DFT results

Formula & System & Method & Remark & Cross section at the 1st of 2 maxima in the O K-edge NEXAFS spectrum [Mb] & O K-edge XAS intensity at the top of peak 2 of 2 (as a cross section) [Mb] \\
\hline
a-InGaZnO$_4$ obtained at a quenching rate of 3 K ps⁻¹ & O atom (neighbours Zn at 1.85 Å (which has 4 O), Zn at 1.92 Å (5 O), Zn at 2.07 Å (4 O), In at 2.13 Å (5 O)), pristine, quenched model 6, 1 eV broadening, energies calibrated against the measured ZnO peak & r2SCAN with half a core hole & not checked against measurements; a learned potential made the glass & 0.89 & 0.94 \\